Crystal	Symmetry	System	Functional	Remark	Isotropic part of the ¹¹⁵In hyperfine interaction [MHz]	Anisotropic ¹¹⁵In hyperfine interaction constant b (A∥ = a + 2b) [MHz]
cubic In₂O₃	-	pair made of an In monovacancy and an O monovacancy, charge 0, spin 1/2, on the In site with 6 O at a mean 2.19 Å, about C1 symmetry, nucleus: In with 6 O at 2.09 to 2.22 Å, 2.17 Å from the atom with the most spin	r²SCAN on HSE06 geometries	this charge is never the stable one; the isotropic part lacks core polarization	-110	-3.17
InGaZnO₄	P2/m	Ir at the Ga position, Ga and Zn ordered in rows, charge +1, spin 1/2, about Cs symmetry, nucleus: In with 6 O at 2.16 to 2.23 Å, 5.0 Å from the atom with the most spin, mean of 2 alike	r²SCAN on HSE06 geometries	the isotropic part lacks core polarization	4.87	0.20
InP	-	interstitial P, charge +2, spin 1/2, about C3v symmetry, nucleus: In with 4 P at 2.53 to 2.75 Å, 5.04 Å from the atom with the most spin, mean of 3 alike	PBEsol on HSE06 geometries	this charge is never the stable one; the isotropic part lacks core polarization	9.30	1.97
Si	-	pair made of a substitutional In dopant and interstitial Fe, charge 0, spin 3/2, about C2v symmetry, nucleus: In with 4 Si at 2.51 to 2.62 Å and 1 Fe at 2.74 Å, part of the defect, 2.74 Å from the atom with the most spin	DD-PBE0 on HSE06 geometries	the isotropic part lacks core polarization	-10.2	18.4